Computed values

[optB88-vdW//rev-vdW-DF2] the reaction CH2CH* → CH2C* + H* on Ir(211) (remark: not checked against measurements): reaction energy (each species adsorbed separately) = -0.08 eV
[scalar-relativistic r2SCAN] isolated neutral H–Cd atom pair, head-on approach along the lowest potential curve found, at the stated c.m. energy (remark: not checked against measurements): distance of closest approach (at 1 eV) = 1.281 Å, distance of closest approach (at 3 eV) = 1.158 Å, distance of closest approach (at 10 eV) = 0.954 Å, distance of closest approach (at 30 eV) = 0.736 Å, distance of closest approach (at 100 eV) = 0.517 Å, distance of closest approach (at 300 eV) = 0.3502 Å
[r2SCAN+rVV10] a-InGaZnO4 with OH coverage of 6.9 nm⁻², O atom (bonded to C and Si, and to Ga of the surface) of intact adsorbed Si(OEt)4, coverage = 0.86/nm2 (remark: one small patch, and a learned potential made the glass; the surface is metastable, as it has a lower form; partly dissociated, with a bond stretched by over 18%; a bond of the surface opens): bond length O-C = 1.45 Å, bond length O-Si = 1.93 Å, bond length O-Ga (to the surface) = 1.87 Å, height above the adsorbate-free surface's top heavy atom = 0.6 Å
[ωB97M-V//PBE0-D3(BJ)] gas-phase reaction WBr4 + NH3 → WBr3(NH2) + HBr (remark: not checked against measurements): reaction enthalpy at 298 K = 42.6 kJ/mol, Gibbs energy of reaction at 298 K and 1 bar = 36 kJ/mol, Gibbs energy of reaction at 500 K and 1 bar = 30 kJ/mol, Gibbs energy of reaction at 700 K and 1 bar = 22 kJ/mol
[r2SCAN+rVV10] unsupported 8-cation-layer Hf0.5Zr0.5O2 (110) slab cleaved from the monoclinic P21/c phase, strained +3% along both in-plane axes, Hf and Zr on alternating atomic planes, nothing adsorbed (remark: not checked against measurements): mean bond length in cation layer 1 (counted from the surface, mean of both faces) = 2.086 Å, mean bond length in cation layer 2 (counted from the surface, mean of both faces) = 2.141 Å, mean bond length in cation layer 3 (counted from the surface, mean of both faces) = 2.137 Å, mean bond length in cation layer 4 (counted from the surface, mean of both faces) = 2.147 Å
[r2SCAN meta-GGA] ytterbium-doped tetragonal Hf0.5Zr0.5O2 (space group P42/nmc) with Yb on 12.5% of its cation sites and compensating vacancies on 3.12% of its O sites, zero stress, one Hf14Zr14Yb4O62 special quasirandom structure (SQS) (remark: not checked against measurements; the tetragonal cell is distorted, and is tetragonal only on average): mean optical permittivity = 4.78
[B2GP-PLYP-D3(BJ)//ωB97X-D3(BJ)] gas-phase ion-pair formation e⁻ + ZnMe(NEtMe) → ZnMe⁻ + NEtMe⁺ (rearranged) + e⁻ (remark: not checked against measurements): thermochemical threshold energy at 0 K = 7.43 eV
[GGA-PBEsol] isolated Al adatom on tetragonal D0_22 Al3Ti(103) with Al termination, ideal surface with the energetically preferred termination (remark: not checked against measurements; this ideal face wouldn't be stable in equilibrium): effective formation energy (against the bulk, stoichiometric crystal at 300 °C) = -0.12 eV
[RPBE ΔSCF on r2SCAN+rVV10 geometries] bare cubic TaN(100), distorted, Cl atom (bonded to Hf, and to Ta of the surface; one of 4 alike) of intact adsorbed HfCl4, coverage 0.65 per nm² (remark: its lab check passed, but had no case like this; the thin slab distorts; the surface is metastable, as it has a lower form; the slab is probably too thin, so it may be 0.4 eV off): core-level Cl 2p3/2 binding energy (from the Fermi level, calibrated to one measured line) = 199.86 eV
[PBE0-D3(BJ)//ωB97X-D3(BJ)] dissociative electron attachment to gas-phase RuH2(CO) producing RuH2⁻ and CO (remark: not checked against measurements): thermochemical threshold energy at 0 K = 1.67 eV
[optB88-vdW//r2SCAN+rVV10] amorphous SiO2 with a methylated surface, used as a model of SiOCH, having 2.8 Si-CH3 and 1.4 OH per square nanometer, full inhibitor layer of butyltrihydroxysilane (bound by Si(nBu)(OH)3 → SiC4H11O3* + H*, opening a bond of the surface), 1.45 nm² supercell, coverage of 2.8 molecules/nm² (remark: r2SCAN+rVV10 missed its lab check on layers' densities and losses; one patch of a glass that a learned potential made; the slab may have a lower form): mean reaction energy per molecule = -1.84 eV, reaction energy of putting back the most weakly held molecule = -1.88 eV
[ωB97M-V//ωB97X-D3(BJ)] gaseous nBuSH, name: 1-butanethiol: vertical ionization energy = 9.13 eV, adiabatic ionization energy = 8.96 eV